Within r²SCAN+rVV10, the reaction HfCl4 → HfCl3* + Cl* at a full inhibitor layer of trimethoxy(propyl)silane (bound by Si(nPr)(OMe)3 → SiC5H13O2* + CH2O* + ½ H2; 2.0 per nm²) on clean W(110) surface (simulation cell cross-section 1.48 nm²) (remark: the inhibitors move aside, over an unknown barrier) is found to have a Bader charge of the reacting W atom at the transition state of 0.30 e, a Bader charge of the reacting Hf atom at the transition state of 2.48 e and a Bader charge of the reacting Cl atom at the transition state of -0.64 e.